r2SCAN, for one domain at 0 K gives cubic NaMgCoH$_6$ [F-43m, no. 216] a magnitude of d$_{33}$ along [001] of 0.0 pC/N.
r2SCAN, for one domain at 0 K gives trigonal Li$_4$H$_3$F [P3m1, no. 156] a magnitude of d$_{33}$ along [001] of 61.1 pC/N.
r2SCAN, for one domain at 0 K predicts that Li2CaGeO4 [Pmn21] has a magnitude of d$_{33}$ along [001] of 13.7 pC/N.
PBEsol, for one domain at 0 K gives BaAlO(BO3) [P3] a magnitude of d$_{33}$ along [001] of 52.4 pC/N.
r2SCAN, for one domain at 0 K gives orthorhombic LiMgSCl [Pmc2$_1$, no. 26] a magnitude of d$_{33}$ along [001] of 15.0 pC/N.
r2SCAN, for one domain at 0 K predicts that Na2SiO3 [Cmc21] has a magnitude of d$_{33}$ along [001] of 5.7 pC/N.
a symmetry test for piezoelectricity predicts that orthorhombic NaSnCl$_3$ [Pnma, no. 62] has a magnitude of d$_{33}$ along [001] of 0.0 pC/N, a maximum electromechanical coupling coefficient k_t² of 0.0 %, a highest longitudinal piezoelectric charge constant of 0.0 pC/N, a maximum longitudinal piezoelectric stress coefficient of 0.00 C m⁻², a largest transverse piezoelectric stress coefficient e$_{31}$,f of a film clamped in plane of 0.00 C m⁻² and a largest g$_{33}$ over all crystal orientations of 0 mV m/N.
r2SCAN, for one domain at 0 K gives langasite-type Ba$_3$Ga$_2$Ge$_4$O$_{14}$ a magnitude of d$_{33}$ along [001] of 0.0 pC/N.
r2SCAN, for one domain at 0 K predicts that cubic NaCl [F-43m, no. 216] has a magnitude of d$_{33}$ along [001] of 0.0 pC/N.
r2SCAN, for one domain at 0 K predicts that hexagonal Tb$_3$CuGeO$_7$ [P6$_3$, no. 173] has a magnitude of d$_{33}$ along [001] of 79.6 pC/N.
r2SCAN+rVV10, for one domain at 0 K gives orthorhombic NaLi$_4$I$_5$ [Cmc2$_1$, no. 36] a magnitude of d$_{33}$ along [001] of 41.0 pC/N.
r2SCAN+rVV10, for one domain at 0 K predicts that orthorhombic Li$_2$HgBr$_4$ [Pmn2$_1$, no. 31] has a magnitude of d$_{33}$ along [001] of 20.1 pC/N.
r2SCAN, for one domain at 0 K predicts that orthorhombic CsNbMoO$_6$ [Ima2, no. 46] has a magnitude of d$_{33}$ along [001] of 26.3 pC/N.
r2SCAN, for one domain at 0 K predicts that Na$_4$Ga$_3$Ge$_3$O$_{12}$Cl sodalite has a magnitude of d$_{33}$ along [001] of 0.0 pC/N.
r2SCAN, for one domain at 0 K predicts that wurtzite AgI has a magnitude of d$_{33}$ along [001] of 16.5 pC/N.
r2SCAN, for one domain at 0 K gives huntite-type YGa3(BO3)4 [R32] a magnitude of d$_{33}$ along [001] of 0.0 pC/N.
r2SCAN, for one domain at 0 K predicts that trigonal SrAlSiH [P3m1, no. 156] has a magnitude of d$_{33}$ along [001] of 8.9 pC/N.
r2SCAN, for one domain at 0 K gives monoclinic NaSeO$_2$F [Cc, no. 9] a magnitude of d$_{33}$ along [001] of 18.9 pC/N.
r2SCAN, for one domain at 0 K predicts that langasite-type Ba$_3$Ga$_3$NbSi$_2$O$_{14}$ has a magnitude of d$_{33}$ along [001] of 0.0 pC/N.
r2SCAN, for one domain at 0 K predicts that BaNdO(BO3) [R32] has a magnitude of d$_{33}$ along [001] of 0.0 pC/N.
r2SCAN, for one domain at 0 K gives hexagonal PbF$_2$ [P6$_3$mc, no. 186] a magnitude of d$_{33}$ along [001] of 25.3 pC/N.
PBEsol, for one domain at 0 K gives rhombohedral CaNH [R3m, no. 160] a magnitude of d$_{33}$ along [001] of 6.7 pC/N.
a symmetry test for piezoelectricity predicts that rhombohedral K$_3$InF$_6$ [R-3, no. 148] has a magnitude of d$_{33}$ along [001] of 0.0 pC/N, a max. k_t² of 0.0 %, a maximum longitudinal piezoelectric strain coefficient d of 0.0 pC/N, a maximum e$_{33}$ over all orientations of 0.00 C m⁻², a max. g$_{33}$ over all orientations of 0 mV m/N and a hydrostatic piezoelectric charge coefficient of 0.0 pC/N.
r2SCAN+rVV10, for one domain at 0 K gives Ba2CaCl6 [P-62m] a magnitude of d$_{33}$ along [001] of 0.0 pC/N.